With PBEsol, we obtain for RuIr3O8 (C2/m) an electronic DOS in a window of about ±0.4 eV centered on the Fermi energy of 0.477 states/eV per atom. Calculations on Cr substituting for Mo (site 1 of 2) in MoN (P63/mmc) (1 in 16) with WC (remark: doubtful) yield an electronic DOS in a window of about ±0.4 eV centered on the Fermi energy of 0.461 states/eV per atom. With r2SCAN, we obtain for rhombohedral SiSn (R3m) (remark: doubtful) an electronic DOS in a window of about ±0.4 eV centered on the Fermi energy of 0.092 states/eV per atom. With r2SCAN, we obtain for cubic molybdenum (Im-3m) an electronic DOS in a window of about ±0.4 eV centered on the Fermi energy of 0.581 states/eV per atom, a modulus of rigidity (Hill average) of 127.3 GPa, a VRH-averaged elastic modulus E of 330.5 GPa, a C11 of 494.4 GPa, a C12 of 161.5 GPa and a C44 of 106.3 GPa. Experiment gives it a shear modulus of 125.6 GPa (bcc, polycrystal, 298 K), a Young's modulus of 343 GPa (298 K, wire), a C11 of 455 GPa (single crystal), a C12 of 176 GPa (single crystal, 293 K, ultrasonic) and a C44 of 108.9 GPa (bcc, 298 K). With PBEsol, we obtain for neutral V_Pd in ThCr2Si2-type As2LaPd2 (simulation box of 25 atoms) an electronic DOS in a window of about ±0.4 eV centered on the Fermi energy of 0.365 states/eV per atom. With LDA, we obtain for N_O in rhombohedral AuInO2 (R-3m) (doped with 12.5% nitrogen) an electronic DOS in a window of about ±0.4 eV centered on the Fermi energy of 0.372 states/eV per atom. With PBE, we obtain for tetragonal LiZn (P4/mmm) an electronic DOS in a window of about ±0.4 eV centered on the Fermi energy of 0.307 states/eV per atom. With PBE, we obtain for Nb_Zr in monoclinic N2TiZr (C2/m) (doped with 12.5% niobium) an electronic DOS in a window of about ±0.4 eV centered on the Fermi energy of 0.413 states/eV per atom. Calculations on monoclinic HfMoO8TiW (Pm) with PBEsol yield an electronic DOS in a window of about ±0.4 eV centered on the Fermi energy of 0.478 states/eV per atom and a spin polarisation near the Fermi level of 16.88 %. With TPSS, we obtain for rhombohedral Ag3La2Li (R-3m) an electronic DOS in a window of about ±0.4 eV centered on the Fermi energy of 1.001 states/eV per atom. With PBEsol, we obtain for cubic Cu2OTi4 (F-43m) an electronic DOS in a window of about ±0.4 eV centered on the Fermi energy of 1.032 states/eV per atom. With PW91, we obtain for V substituting for Mo in MoRu3 (P63/mmc) (16.7% V) an electronic DOS in a window of about ±0.4 eV centered on the Fermi energy of 1.042 states/eV per atom. Calculations on hexagonal titanium (P6/mmm) with rev-vdW-DF2 yield an electronic DOS in a window of about ±0.4 eV centered on the Fermi energy of 1.068 states/eV per atom. With r2SCAN, we obtain for neutral V_Sr in tetragonal PSnSr (P4/nmm) (simulation box of 24 atoms) (remark: doubtful: the average over energy may be far from the value at the Fermi level itself, and can even change the other way) an electronic DOS in a window of about ±0.4 eV centered on the Fermi energy of 0.292 states/eV per atom. Calculations on monoclinic CoPt3Si4 (Cm) with PBEsol yield an electronic DOS in a window of about ±0.4 eV centered on the Fermi energy of 0.256 states/eV per atom. With LAK, we obtain for a neutral Al vacancy in LiRhAl2 (Fm-3m) (32-atom cell) an electronic DOS in a window of about ±0.4 eV centered on the Fermi energy of 0.355 states/eV per atom. Calculations on cubic palladium diselenide (Pa-3) with PBE yield an electronic DOS in a window of about ±0.4 eV centered on the Fermi energy of 0.592 states/eV per atom. Calculations on bcc vanadium with LDA (VWN) yield an electronic DOS in a window of about ±0.4 eV centered on the Fermi energy of 1.629 states/eV per atom. Calculations on V substituting for W in HfWO4 (Cmmm) (1 in 4) with PBEsol yield an electronic DOS in a window of about ±0.4 eV centered on the Fermi energy of 0.658 states/eV per atom. With WC, we obtain for S_N in tetragonal BLaNNi (P4/nmm) (doped with 25% sulfur) an electronic DOS in a window of about ±0.4 eV centered on the Fermi energy of 0.419 states/eV per atom. Calculations on neutral V_Hf (site 3 of 3) in monoclinic C5Hf3NbTi (Cm) (simulation box of 30 atoms) with SCAN yield an electronic DOS in a window of about ±0.4 eV centered on the Fermi energy of 0.318 states/eV per atom. Calculations on W_Hf in trigonal HfMoN2 (P3m1) (1-in-9 replacement) with r2SCAN yield an electronic DOS in a window of about ±0.4 eV centered on the Fermi energy of 0.482 states/eV per atom. Calculations on rhombohedral AgH2K3N2 (R3m) with r2SCAN (remark: doubtful) yield an electronic DOS in a window of about ±0.4 eV centered on the Fermi energy of 0.181 states/eV per atom. With PBEsol, we obtain for W4Ag (I4/mmm) an electronic DOS in a window of about ±0.4 eV centered on the Fermi energy of 0.814 states/eV per atom.